Simulation summary

## CuCd2GaS4 (I-42m), -1.5% uniaxial strain along [001], other dimensions held
GLLB-SC results
conduction-band effective mass: 0.17 mₑ

## SnCoCl6 (R-3, rhombohedral)
N12 results
conduction-band effective mass: 2.52 mₑ

## Fe9Hf2Sc (R-3m, rhombohedral)
GGA-PBEsol results
lattice parameter a: 4.793 Å
unit-cell parameter c: 23.35 Å
D_calc: 9.702 g/cm³
average nearest-neighbor distance: 2.469 Å
shortest bond length from Hf to its first coordination sphere: 2.748 Å
maximum distance from Hf to its first-shell neighbors: 3.298 Å

## cubic sodium niobate, under 8 GPa pressure
HSE results
remark: without LO-TO splitting
highest phonon wavenumber at q = 0 (without LO–TO splitting): 588 1/cm

## Al4Ni (I4/m, tetragonal), under biaxial strain of +2.4% in the (001) plane, other dimensions fixed
PET-OMat-S (machine-learned potential) results
total energy per atom referenced to zero strain: 10.99 meV per atom
mean in-plane normal stress in the tension-positive convention: 4.926 GPa

## Zr2Sn2S7Se (P3m1)
DFT-LDA results
conduction-band effective mass: 0.56 mₑ

## Ti3Ta2 (C2/m, monoclinic)
r²SCAN results
average of the 12 shortest interatomic distances from the Ti site: 2.983 Å

## Ga6Hg2CdHf3 (C2/m, monoclinic), under 12 GPa pressure
GGA-PBEsol results
density of states N(E) averaged over approximately E_F ± 0.4 eV: 0.290 states/eV per atom

## thortveitite-type cobalt pyrophosphate, all spins aligned parallel
GGA-PBEsol results
density of states N(E) averaged over approximately E_F ± 0.4 eV: 0.544 states/eV per atom
spin polarization near the Fermi level: -99.60 %
largest atomic spin magnetic moment: 2.614 Bohr magnetons

## C26H12Se8 (P-1, triclinic)
r2SCAN+D3(BJ) results
volume per atom: 14 Å³/atom

## InAlSc4Si4 (P4/m, tetragonal), sheared by +6.75% between the [110] and [001] axes
r²SCAN results
optical reflectance for 589 nm light: 51.80 %
refractive index at 589 nm: 3.788
k at 589 nm: 2.917
refractive index at 193 nm: 1.567
k at 193 nm: 2.404

## IrNi4Ag3 (P3m1)
PET-OMat-S (machine-learned potential) results
elastic stiffness coefficient c44: 30.27 GPa
Hill-averaged Poisson ratio: 0.361
isotropic aggregate V_P: 4.378 km/s
transverse elastic wave velocity in the polycrystal: 2.042 km/s
Debye temperature derived from elastic moduli: 284.4 K

## Ca3AsBrCl2 (P4/mmm, tetragonal)
GGA-PBEsol results
remark: without LO-TO splitting
highest phonon wavenumber at q = 0 (without LO–TO splitting): 249 1/cm

## TiSb (titanium monoantimonide) (P2_13, cubic), in the ZrSb lattice
optB88-vdW results
density of states N(E) averaged over approximately E_F ± 0.2 eV: 0.712 states/eV per atom

## Pd15Pt (P-6m2, hexagonal)
r²SCAN results
density of states N(E) averaged over approximately E_F ± 0.4 eV: 1.851 states/eV per atom

## Al4Ga2N3P3 (P3m1, trigonal)
rev-vdW-DF2 results
E_form: -0.7 eV atom⁻¹

## BaFeSeO6 (C2), spins up-up-down-down
GGA-PBEsol results
computed band-gap energy: 0.3 eV

## Al3Cu2Pd (P4/mmm, tetragonal)
r²SCAN results
E_form: -0.4 eV atom⁻¹

## NaAs3O4I2 (Amm2, orthorhombic), under 8 GPa pressure
HSE results
computed smallest valence-to-conduction band gap at the same k-point: 2.226 eV
direction-averaged hole mass m_h (harmonic mean): 0.482 mₑ

## Ta2Lu3Y3O14 (C2, monoclinic), sheared by +3.6% between the [010] and [001] axes
r²SCAN results
average nearest-neighbor distance: 2.083 Å
shortest bond length from O to its first coordination sphere: 1.920 Å
maximum distance from O to its first-shell neighbors: 2.395 Å

## PbZrSn2O6 (P4mm, tetragonal), under 5 GPa pressure
HSE results
volume change: -3.157 %

## Zn2Hg2STe3 (R3m, rhombohedral)
HSE results
computed band-gap energy: 0.4 eV

## ZnFe6Si (P-6m2, hexagonal)
GGA-PBEsol results
D_calc: 8.003 g/cm³
average nearest-neighbor distance: 2.460 Å
lattice parameter a: 5.023 Å
unit-cell parameter c: 4.069 Å
average of the 12 shortest interatomic distances from the Zn site: 2.519 Å

## Ni3Pt4Mo (I4/mmm, tetragonal), under 6 GPa pressure
PET-OMat-S (machine-learned potential) results
volume per atom: 13 Å³/atom

## MgZrCoIn (F-43m), on the lattice of MgZrIrIn
GGA-PBEsol results
remark: doubtful
net magnetic moment μ: 0.0 μ_B/atom

## Zr3MnO (Cmcm, orthorhombic)
r²SCAN results
Debye temperature derived from elastic moduli: 467.4 K

## C3Se2 (Cmce, orthorhombic)
r2SCAN+D3(BJ) results
volume per atom: 23 Å³/atom

## Ti6Al3C2N (P6322), +1.5% biaxial strain in the (0001) plane
r²SCAN results
lattice parameter a: 5.343 Å
unit-cell parameter c: 13.51 Å
D_calc: 4.038 g/cm³
average nearest-neighbor distance: 2.293 Å
shortest bond length from Al to its first coordination sphere: 2.860 Å
maximum distance from Al to its first-shell neighbors: 3.087 Å

## GaZr3 (Pm-3m, cubic)
SevenNet-0 (machine-learned potential) results
isotropic aggregate V_P: 4.191 km/s
transverse elastic wave velocity in the polycrystal: 1.449 km/s
Debye temperature derived from elastic moduli: 178.5 K

## Ag4Nb3 (I4/mmm, tetragonal)
SG4 results
volume per atom: 17 Å³/atom

## chalcopyrite magnesium germanium phosphide, ε_biax = +2% in the (001) plane
GGA-PBEsol results
direction-averaged hole mass m_h (harmonic mean): 0.261 mₑ
optical transition energy (median): 4.057 eV
total energy per atom referenced to zero strain: 3.681 meV per atom
mean in-plane normal stress in the tension-positive convention: 1.336 GPa

## Pt2NiAgCu8 (P2/m)
r²SCAN results
remark: doubtful: it includes the strain energy of another functional's geometry
E_form: 0.0 eV atom⁻¹